* bare Pt(111) surface, reaction [C6H6N]H* + Hf(NMe2)4 → [C6H6N]Hf(NMe2)3* + HNMe2 (Hf(NMe2)4 = tetrakis(dimethylamido)hafnium) at a full inhibitor layer of aniline (bound by aniline → aniline*; 1.8 per nm²), 1.67 nm² cell, gas at 10 Pa: transition-state theory on r²SCAN+rVV10 (remark: not checked against measurements; with estimated vibrations) lg(k<sub>des</sub>/s⁻¹) for gaseous product desorption, T = 250 °C 7.3, base-10 logarithm of the reactive sticking coefficient, 250 °C -4.1
* isolated system of one neutral rhenium atom and one neutral gold atom, lowest electronic state found, classical scattering by the repulsive part of the potential, by centre-of-mass energy: scalar-relativistic MP2 (remark: not checked against measurements; less sure, as one determinant describes the pair poorly) momentum transfer cross-section σ<sub>mt</sub> at a collision energy of 100 eV 5.54 Å², momentum transfer cross-section σ<sub>mt</sub> at a collision energy of 300 eV 3.72 Å²
* F on O's site in amorphous In-Ga-Zn oxide (In:Ga:Zn = 4:1:1), at an O site originally bonded to Ga at 1.98 Å, Zn at 2.05 Å, In at 2.11 Å, In at 2.21 Å, Fermi level at the conduction band minimum, against ½F2 and ½O2: HSE06 (relaxed in HSE06) (remark: a learned potential made the glass; not checked against measurements; one site in one model; may include the glass's own relaxation) E<sub>form</sub>, charge state +1 -1.05 eV, E<sub>form</sub>, charge state -1 0.46 eV
* amorphous indium gallium oxide with an atomic In:Ga ratio of 3:1, Ga atom (bonded to 4 O; 3.45 Å from the defect) at interstitial H (charge -1; as H on metal; nearest metals In at 1.8 Å, In at 2.0 Å, Ga at 3.3 Å, Ga at 3.4 Å and Ga at 3.5 Å): LAK on r²SCAN geometries (remark: such values missed their lab check; a learned potential made the glass; usually not the lowest form at this charge; includes a lasting rearrangement of the glass) ⁷¹Ga C_Q -18.8 MHz
* amorphous In2O3, O atom (of a hydroxyl; neighbours In at 2.25 Å (which has 5 O), In at 2.30 Å (6 O), In at 2.35 Å (6 O); H at 0.996 Å; 1.0 Å from the defect) at interstitial H (charge +1; as a hydroxyl; nearest metals In at 2.6 Å, In at 2.6 Å, In at 2.9 Å, In at 3.0 Å and In at 3.2 Å): LAK ΔSCF on r²SCAN geometries (remark: a learned potential made the glass; without the cell's charged background, about 0.2 eV higher per unit of positive charge) O 1s chemical shift in binding energy, referenced to the average of all O sites in the defect-free film 1.60 eV
* (0001) surface of β-Si<sub>3</sub>N<sub>4</sub> with NH<sub>2</sub> and NH coverages of 6.0 and 6.0 nm⁻², Hf atom (in C6H16HfN2; bonded to 2 N, and to 3 N of the surface) of the adsorbed product of the step N-H* + N-Hf(NEtMe)3* → (N)2Hf(NEtMe)2* + HNEtMe (earlier: Hf(NEtMe)4 binds at N-H and loses NEtMe as HNEtMe), coverage 0.67 per nm²: r²SCAN ΔSCF on r²SCAN+rVV10 geometries (remark: not checked against measurements; the product may have lower forms; less sure for a transition metal in a compound) Hf 4f7/2 BE shift (ref. Hf bound to 4 N in gaseous TEMAH) -0.90 eV, initial-state part of the Hf 4f7/2 shift (relative to Hf bonded to 4 N in gaseous Hf(NEtMe)4) -0.07 eV, final-state (screening) part of the Hf 4f7/2 shift (relative to Hf bonded to 4 N in gaseous Hf(NEtMe)4) -0.83 eV
* gaseous AlCl2(dmp), name: dichloro(3-dimethylaminopropyl)aluminium: ωB97M-V without VV10//ωB97X-D3(BJ) (remark: not checked against measurements) electronic contribution to the mean static polarizability 17.4 Å³
* CH<sub>2</sub>OH* dissociation to CHOH* + H* on the NiAl(110) surface exposing both Al and Ni: harmonic transition-state theory on optB88-vdW//rev-vdW-DF2 (remark: the same calculation in rev-vdW-DF2 missed its lab check on barriers) log10 of the forward rate constant in s⁻¹ at 200 °C 5.2, log10 of the forward rate constant in s⁻¹ at 300 °C 6.5, log10 of the forward rate constant in s⁻¹ at 400 °C 7.5, log10 of the reverse reaction rate per site in s⁻¹ at unit coverages and 300 °C 8.8
* gas-phase dissociative ionization e⁻ + SH(OMe) → SH⁺ + OCH3 + 2 e⁻: PBE0-D3(BJ)//ωB97X-D3(BJ) (remark: not checked against measurements) reaction threshold energy from thermochemistry at 0 K 12.75 eV
* gaseous FeH2(CO)2⁺, quartet, rearranged, cation of: dicarbonyldihydridoiron: ωB97X-D3(BJ) distance between the closest pair of iron and hydrogen atoms 3.481 Å, distance between the closest pair of iron and carbon atoms 1.902 Å
* Pca21 Sr:HfO<sub>2</sub> (6.25% Sr on the cation sublattice, 3.12% compensating V_O on the O sublattice, dopants filling adjacent (001) cation planes in sequence), stress-free, Hf30Sr2O62 cell, single domain, axis 1 the long one and 3 along the polarization as counted from fluorite: DFT (PBEsol) (remark: not checked against measurements) d33 -1.5 pm/V, d31 -0.6 pm/V, d32 -5.5 pm/V, d15 -1.7 pm/V, d24 7.2 pm/V, d33,f piezo coefficient of a clamped thin film (c-axis direction) -3.42 pm/V
* isolated system of one neutral neon atom and one neutral sulfur atom, lowest electronic state found, spin-unrestricted: scalar-relativistic r²SCAN (remark: spin-contaminated, so the true ground state's may differ) N<sub>α</sub> − N<sub>β</sub> at R = 0.5 Å 0.00